DFT results

Within hybrid DFT (HSE06), the complex formed by Zr on the Hf site and N in an interstitial position in baddeleyite-type hafnia (charge 0, spin 1/2, about C1 symmetry, nucleus: Zr with 7 O at 2.05 to 2.32 Å and 1 N at 2.73 Å, part of the defect, 2.73 Å from the atom with the most spin) (remark: this charge is never the stable one; the isotropic part is numerically unsure by about 3 MHz; the isotropic part lacks core polarization) is found to have a smallest-magnitude principal value of the ⁹¹Zr hyperfine tensor of 5.24 MHz, a ⁹¹Zr principal hyperfine coupling constant of intermediate magnitude of 6.76 MHz and a largest-magnitude principal value of the ⁹¹Zr hyperfine tensor of 7.89 MHz.